Calculated properties

* CuNiMnO4 in Imma, orthorhombic: r2SCAN+U formation energy -1.4 eV/atom
* Li2Mo3Se4 in R-3: r²SCAN formation energy -0.9 eV/atom
* GdPd4Ag in F-43m, cubic: r²SCAN formation energy -0.5 eV/atom
* TlS in R-3m, rhombohedral: r2SCAN+rVV10 formation energy -0.3 eV/atom; vs experiment: TlS (I4/mcm): formation enthalpy -52.72 kJ/mol, or -0.2732 eV/atom (298 K)
* Cs2In3Br9 in R3m: r2SCAN+rVV10 formation energy -1.3 eV/atom
* TeSe in P1, triclinic: r2SCAN+rVV10 formation energy 0.0 eV/atom
* Sc5NiSn3 in P63/mcm, hexagonal: r²SCAN formation energy -0.7 eV/atom
* Y2NiGe2 in C2/m, monoclinic: GGA-PBEsol formation energy -0.9 eV/atom
* KPt4SiAs2 in P4/mmm, tetragonal: r²SCAN formation energy -0.6 eV/atom
* YI in P-6m2: r2SCAN+rVV10 formation energy -1.0 eV/atom
* Fe13Ge3 in Pm-3m: r²SCAN formation energy 0.0 eV/atom
* La6Mn4P4O7 in R-3m, rhombohedral: r²SCAN formation energy -2.5 eV/atom
* Na2PdCl4 in P4/mmm: r2SCAN+rVV10 formation energy -1.5 eV/atom
* CeIr5 in P6/mmm, hexagonal: GGA-PBE formation energy -0.3 eV/atom
* TlBF4 in Fm-3m, cubic: r²SCAN formation energy -2.7 eV/atom
* Mg4Ni3O5(OH)2F2 in P3m1, trigonal: r2SCAN+U formation energy -2.2 eV/atom